brackebuschite (Pb2MnV2O8(OH)) / r²SCAN+U / main component Vzz of the EFG tensor at Mn -3.22 ×10²¹ V/m² / asymmetry parameter η of the Mn EFG tensor 0.44 / absolute value of eQV_zz/h at the manganese nucleus 25.7 MHz / highest Mn NQR frequency 7.44 MHz / main component Vzz of the EFG tensor at H 2.86 ×10²¹ V/m² / asymmetry parameter η of the H EFG tensor 0.04
BaCu2ZrSe4 (I222) / r²SCAN+rVV10 / main component Vzz of the EFG tensor at Ba 5.23 ×10²¹ V/m² / asymmetry parameter η of the Ba EFG tensor 0.41 / absolute value of eQV_zz/h at the barium nucleus 29.9 MHz / highest Ba NQR frequency 15.3 MHz / main component Vzz of the EFG tensor at Cu -7.09 ×10²¹ V/m² / asymmetry parameter η of the Cu EFG tensor 0.08
SrCu2Ga5 (Immm) / DFT (r2SCAN) / main component Vzz of the EFG tensor at Sr 2.61 ×10²¹ V/m² / asymmetry parameter η of the Sr EFG tensor 0.42 / absolute value of eQV_zz/h at the strontium nucleus 19.2 MHz / highest Sr NQR frequency 3.16 MHz / main component Vzz of the EFG tensor at Cu 1.11 ×10²¹ V/m² / asymmetry parameter η of the Cu EFG tensor 0.31
KMnThSe4 (P21/m) / r²SCAN+rVV10 / main component Vzz of the EFG tensor at K -1.12 ×10²¹ V/m² / asymmetry parameter η of the K EFG tensor 0.82 / absolute value of eQV_zz/h at the potassium nucleus 1.63 MHz / highest K NQR frequency 0.903 MHz / main component Vzz of the EFG tensor at Mn 5.57 ×10²¹ V/m² / asymmetry parameter η of the Mn EFG tensor 0.87
TaI5Cl6 (P-1) / r²SCAN+rVV10 / main component Vzz of the EFG tensor at Ta 9.48 ×10²¹ V/m² / asymmetry parameter η of the Ta EFG tensor 0.62 / absolute value of eQV_zz/h at the tantalum nucleus 726 MHz / highest Ta NQR frequency 149 MHz
HfPt4Al3 (R-3m) / DFT (r2SCAN) / main component Vzz of the EFG tensor at Hf -5.83 ×10²¹ V/m² / asymmetry parameter η of the Hf EFG tensor 0.00 / absolute value of eQV_zz/h at the hafnium nucleus 475 MHz / highest Hf NQR frequency 102 MHz
Na2ZnSi3O8 (P21) / DFT (r2SCAN) / main component Vzz of the EFG tensor at Zn 4.68 ×10²¹ V/m² / asymmetry parameter η of the Zn EFG tensor 0.31 / absolute value of eQV_zz/h at the zinc nucleus 13.8 MHz / highest Zn NQR frequency 4.07 MHz
Y2In9Sn (P4/mmm) / DFT (r2SCAN) / main component Vzz of the EFG tensor at Sn 8.33 ×10²¹ V/m² / asymmetry parameter η of the Sn EFG tensor 0.00
Ce2CoRu (Pmmn) / DFT (r2SCAN) / main component Vzz of the EFG tensor at Co 13.1 ×10²¹ V/m² / asymmetry parameter η of the Co EFG tensor 0.81 / absolute value of eQV_zz/h at the cobalt nucleus 133 MHz / highest Co NQR frequency 26.6 MHz / main component Vzz of the EFG tensor at Ru -21.5 ×10²¹ V/m² / asymmetry parameter η of the Ru EFG tensor 0.45
Ca6RuO8 (Fm-3m) / DFT (r2SCAN) / main component Vzz of the EFG tensor at Ca 3.09 ×10²¹ V/m² / asymmetry parameter η of the Ca EFG tensor 0.47 / absolute value of eQV_zz/h at the calcium nucleus 3.04 MHz / highest Ca NQR frequency 0.637 MHz / main component Vzz of the EFG tensor at Ru 17.1 ×10²¹ V/m² / asymmetry parameter η of the Ru EFG tensor 0.00
Eu2TlIn3 (P3m1) / DFT (r2SCAN) / main component Vzz of the EFG tensor at Tl 9.19 ×10²¹ V/m² / asymmetry parameter η of the Tl EFG tensor 0.00
SrMgFe(PO4)2 (P-1) / r²SCAN+U / main component Vzz of the EFG tensor at Sr -7.97 ×10²¹ V/m² / asymmetry parameter η of the Sr EFG tensor 0.76 / absolute value of eQV_zz/h at the strontium nucleus 58.8 MHz / highest Sr NQR frequency 9.32 MHz / main component Vzz of the EFG tensor at Mg -2.03 ×10²¹ V/m² / asymmetry parameter η of the Mg EFG tensor 0.05
Ta2VRh (P4/mmm) / DFT (r2SCAN) / main component Vzz of the EFG tensor at Ta 0.98 ×10²¹ V/m² / asymmetry parameter η of the Ta EFG tensor 0.00 / absolute value of eQV_zz/h at the tantalum nucleus 75.4 MHz / highest Ta NQR frequency 16.1 MHz / main component Vzz of the EFG tensor at V 4.14 ×10²¹ V/m² / asymmetry parameter η of the V EFG tensor 0.00
TlInAt2 (R-3m) / r²SCAN+rVV10 / main component Vzz of the EFG tensor at At -0.115 ×10²¹ V/m² / asymmetry parameter η of the At EFG tensor 0.00
ordered LaCuSn0.5Ge0.5 (P-6m2) / DFT (r2SCAN) / main component Vzz of the EFG tensor at La -1.43 ×10²¹ V/m² / asymmetry parameter η of the La EFG tensor 0.00 / absolute value of eQV_zz/h at the lanthanum nucleus 7.14 MHz / highest La NQR frequency 1.53 MHz / main component Vzz of the EFG tensor at Sn -1.38 ×10²¹ V/m² / asymmetry parameter η of the Sn EFG tensor 0.00
Zr4CuGe (P4/mcc) / DFT (r2SCAN) / main component Vzz of the EFG tensor at Zr 6.80 ×10²¹ V/m² / asymmetry parameter η of the Zr EFG tensor 0.09 / absolute value of eQV_zz/h at the zirconium nucleus 28.9 MHz / highest Zr NQR frequency 8.66 MHz / main component Vzz of the EFG tensor at Cu 3.22 ×10²¹ V/m² / asymmetry parameter η of the Cu EFG tensor 0.00